crystal & case & functional & remark & result \\
\hline
Br adatom on H-terminated Si(100)(2×1), both atoms of each dimer bearing one H & surface concentration 0.85E14 cm-2 & r2SCAN+rVV10 & a bond of the surface opens & shortest bond from adsorbate Br to surface Si 2.24 Å \\
Br$_2$* on Si-terminated t-MoSi$_2$(112) & - & rev-vdW-DF2 & - & shortest bond from adsorbate Br to surface Si 2.30 Å; Br-Br bond length within the adsorbate 2.73 Å \\